formula, space group, method, remark, result
K2S, Fm-3m, r²SCAN+rVV10, -, magnetic moment 0.00 μB/atom
O10 Ru2 Ta3, P4₂/mnm, r²SCANh, the magnetic order is undecided, largest atomic moment 0.52 μB; magnetisation 0.07 T; lead of parallel spins over the best other order 1 meV per magnetic atom
Au1 N4 Pd1 Re2, Pm, DFT (r2SCAN), -, volume 11.6 Å³/atom
B2 Ni3 Pd1, Fmm2, DFT (r2SCAN), -, density 8.97 g/cm³; energy above competing phases 120 meV/atom; cohesive energy 5.24 eV/atom; states at Fermi level 0.55 per eV per atom
As1 Cu1 O4 Tl2, P2₁, DFT (r2SCAN), -, magnetic moment 0.00 μB/atom
Br2 Cd2 Sb1, P2₁, r²SCAN+D4, -, density 5.33 g/cm³; energy above competing phases 10 meV/atom
S3 Sc1 Sm1(100) surface, Pnma, DFT (r2SCAN), -, surface energy 0.81 J/m2
Fe1 La2 Li1 O6, R3̄, r²SCAN+U, -, magnetic moment 0.00 μB/atom